RPA@r2SCAN run on TiW3 in Fm-3m finished: formation energy from the elements = 0.0 eV/atom
PBEsol run on tetragonal Ga2CuCo in #119 finished: formation energy from the elements = -0.2 eV/atom